Computed values

When Nb4W2Mo3 (P-3m1) is calculated with r²SCAN, the W–Mo nearest-neighbor distance is 2.70 Å, the Nb–W nearest-neighbor distance is 2.76 Å and the Nb–Mo nearest-neighbor distance is 2.77 Å. We ran r²SCAN+rVV10 on CmSb3S6 (P21/m) and found that its Sb–S nearest-neighbor distance is 2.45 Å and its Cm–S nearest-neighbor distance is 2.83 Å. When the potassium sodium aluminum bromide KNaAl2Br8 (R-3) is calculated with r²SCAN+rVV10, the Al–Br nearest-neighbor distance is 2.30 Å, the Na–Br nearest-neighbor distance is 2.96 Å and the K–Br nearest-neighbor distance is 3.71 Å. We ran r²SCAN+rVV10 on NpIBr3 (Pmma) and found that its Np–Br nearest-neighbor distance is 2.65 Å and its Np–I nearest-neighbor distance is 2.89 Å. When the lead uranium fluoride Pb2UF8 (I4/mmm) is calculated with r²SCAN+U, the U–F nearest-neighbor distance is 2.30 Å and the Pb–F nearest-neighbor distance is 2.56 Å. We ran r²SCAN on intermetallic Ca2Pt2Zn15 (R-3m) and found that its first-neighbor distance r(Zn–Zn) is 2.54 Å, its Pt–Zn nearest-neighbor distance is 2.68 Å and its Ca–Pt nearest-neighbor distance is 2.96 Å. When intermetallic NbNiCuZn (P4mm) is calculated with r²SCAN, the Ni–Zn nearest-neighbor distance is 2.48 Å, the Cu–Zn nearest-neighbor distance is 2.54 Å and the Nb–Ni nearest-neighbor distance is 2.67 Å. When the barium lanthanum copper sulfide BaLa2CuS5 (I4/mcm) is calculated with r²SCAN, the Cu–S nearest-neighbor distance is 2.26 Å, the La–S nearest-neighbor distance is 2.84 Å and the Ba–S nearest-neighbor distance is 3.40 Å. When Ni7SiAs2P2 (I4/mmm) is calculated with r²SCAN, the Ni–P nearest-neighbor distance is 2.18 Å, the Ni–As nearest-neighbor distance is 2.38 Å and the Ni–Si nearest-neighbor distance is 2.43 Å. We ran r²SCAN+U+rVV10 on the sodium tin vanadium chloride NaSn2VCl8 (P2/m) and found that its V–Cl nearest-neighbor distance is 2.34 Å, its Sn–Cl nearest-neighbor distance is 2.68 Å and its Na–Cl nearest-neighbor distance is 2.69 Å. When the barium silver arsenide BaAgAs2 (Cmcm) is calculated with r²SCAN+rVV10, the first-neighbor distance r(As–As) is 2.60 Å, the Ag–As nearest-neighbor distance is 2.64 Å and the Ba–As nearest-neighbor distance is 3.39 Å. When MgCu2In2 (P-3m1) is calculated with r²SCAN, the Cu–In nearest-neighbor distance is 2.58 Å and the Mg–Cu nearest-neighbor distance is 2.70 Å. We ran r²SCAN on intermetallic BaMg3 (Cmcm) and found that its first-neighbor distance r(Mg–Mg) is 3.12 Å and its Ba–Mg nearest-neighbor distance is 3.46 Å. When La5Sc2Mg (I4mm) is calculated with r²SCAN, the first-neighbor distance r(La–La) is 3.32 Å, the La–Mg nearest-neighbor distance is 3.51 Å and the La–Sc nearest-neighbor distance is 3.51 Å. When the potassium uranium plutonium sulfide K2U2PuS6 (C2/m) is calculated with r²SCAN+rVV10, the U–S nearest-neighbor distance is 2.76 Å, the Pu–S nearest-neighbor distance is 2.78 Å and the K–S nearest-neighbor distance is 3.22 Å. We ran r²SCAN+rVV10 on C14H10N4O3 (P-1) and found that its first-neighbor distance r(C–C) is 1.38 Å. When Bi6MnTe10 (R-3m) is calculated with r²SCAN+rVV10, the Mn–Te nearest-neighbor distance is 2.95 Å and the Bi–Te nearest-neighbor distance is 3.04 Å. We ran r²SCAN on the calcium lanthanum copper oxide CaLa2Cu2O6 (I4/mmm) and found that its Cu–O nearest-neighbor distance is 1.91 Å, its La–O nearest-neighbor distance is 2.33 Å and its Ca–O nearest-neighbor distance is 2.48 Å. We ran r²SCAN+rVV10 on Y6Te3Se2 (R-3m) and found that its Y–Se nearest-neighbor distance is 2.84 Å and its Y–Te nearest-neighbor distance is 3.01 Å. We ran r²SCAN+rVV10 on NbNi2TeSe (Pnma) and found that its Ni–Se nearest-neighbor distance is 2.35 Å, its Ni–Te nearest-neighbor distance is 2.53 Å and its Nb–Se nearest-neighbor distance is 2.65 Å. When cubic Cr3B7O13Br boracite is calculated with r²SCAN+U, the B–O nearest-neighbor distance is 1.43 Å, the Cr–O nearest-neighbor distance is 2.07 Å and the Cr–Br nearest-neighbor distance is 3.04 Å. We ran r²SCAN on intermetallic La2ScPt3Al4 (P-4m2) and found that its Pt–Al nearest-neighbor distance is 2.50 Å, its Sc–Al nearest-neighbor distance is 2.76 Å and its La–Al nearest-neighbor distance is 3.26 Å. When the yttrium silver silicide Y2AgSi2 (C2/m) is calculated with r²SCAN, the first-neighbor distance r(Si–Si) is 2.39 Å, the Ag–Si nearest-neighbor distance is 2.57 Å and the Y–Si nearest-neighbor distance is 2.96 Å. We ran r²SCAN on LaPuCd2As2O2 (P4mm) and found that its Pu–O nearest-neighbor distance is 2.35 Å, its La–O nearest-neighbor distance is 2.42 Å and its Cd–As nearest-neighbor distance is 2.74 Å. We ran r²SCAN on Co2SbAs (Pmmn) and found that its Co–As nearest-neighbor distance is 2.36 Å and its Co–Sb nearest-neighbor distance is 2.58 Å. We ran r²SCAN on intermetallic Sc3Mg2Zr3 (Immm) and found that its first-neighbor distance r(Zr–Zr) is 3.15 Å, its Sc–Mg nearest-neighbor distance is 3.18 Å and its Sc–Zr nearest-neighbor distance is 3.18 Å. We ran r²SCAN on the vanadium iron silicide VFe5Si2 (R-3m) and found that its V–Fe nearest-neighbor distance is 2.38 Å, its Fe–Si nearest-neighbor distance is 2.40 Å and its first-neighbor distance r(Fe–Fe) is 2.43 Å. We ran r²SCAN on intermetallic Y4MgRuCu2 (R-3m) and found that its Y–Ru nearest-neighbor distance is 2.81 Å, its Y–Cu nearest-neighbor distance is 2.93 Å and its Y–Mg nearest-neighbor distance is 3.15 Å. We ran r²SCAN on the potassium vanadium oxide K2V8O21 (C2/m) and found that its V–O nearest-neighbor distance is 1.58 Å and its K–O nearest-neighbor distance is 2.80 Å. When Tl2TmYSe4 (P2/m) is calculated with r²SCAN+rVV10, the Tm–Se nearest-neighbor distance is 2.83 Å, the Y–Se nearest-neighbor distance is 2.86 Å and the Tl–Se nearest-neighbor distance is 3.27 Å. We ran r²SCAN+rVV10 on the potassium tantalum telluride KTa2Te4 (C2/m) and found that its Ta–Te nearest-neighbor distance is 2.79 Å and its K–Te nearest-neighbor distance is 3.45 Å. We ran r²SCAN on the lanthanum aluminum sulfide La6Al3S14 (P3) and found that its Al–S nearest-neighbor distance is 2.20 Å and its La–S nearest-neighbor distance is 2.88 Å.